Formula & Space group & Theory & DD-r²SCANH E$_g$(min. direct) − E$_g$(fundamental) [eV] \\
\hline
AlGaP$_2$ & P-4m2 & DD-r²SCANH with spin-orbit coupling & 0.08 \\
Zr2ON2 & C2/m & DD-r²SCANH with spin-orbit coupling & 0.26 \\
AlBaBO$_4$ & Cm & DD-r²SCANH with spin-orbit coupling & 0.04 \\
TiHfO$_4$ & P2$_1$2$_1$2 & DD-r²SCANH with spin-orbit coupling & 0.00 \\
orthorhombic InS & Pnnm & DD-r²SCANH with spin-orbit coupling & 0.60 \\
Zn$_3$O$_9$S$_2$ & P2$_1$/m & DD-r²SCANH with spin-orbit coupling & 0.00 \\
CdI2-type HfSe$_2$ & - & DD-r²SCANH with spin-orbit coupling & 0.92 \\
Ti$_3$Zn$_2$O$_8$ & P6$_3$mc & DD-r²SCANH with spin-orbit coupling & 0.07 \\